Simulation summary

PBEsol predicts that the surface step with line direction [001] on the (110) plane of cubic tungsten (space group Im-3m) (unreconstructed, one layer high, from the vicinal (750) surface with terraces 13.4 Å wide, for the W atom with 8 neighbours within 3.28 Å) has a displacement u_⊥ from the bulk lattice site (normal to the vicinal plane, positive outwards) of -0.19 Å, a mean bond-length relaxation (d − d_bulk)/d_bulk of -3.1 % and a mean energy of the filled d states (E_F set to zero) of -2.22 eV.

PBEsol gives the surface step with line direction [-12-10] on the (10-10) plane of hexagonal ruthenium (space group P6₃/mmc) (unreconstructed, terrace ending in a close pair of planes, one layer high, from the vicinal (20-21) surface with terraces 8.5 Å wide, lowest-energy edge termination in PBEsol, whose least coordinated atom is Ru with 8 neighbours, for the Ru atom with 10 neighbours within 3.15 Å) a displacement u_⊥ from the bulk lattice site (normal to the vicinal plane, positive outwards) of -0.02 Å, a mean bond-length relaxation (d − d_bulk)/d_bulk of -0.5 % and a mean energy of the filled d states (E_F set to zero) of -2.98 eV.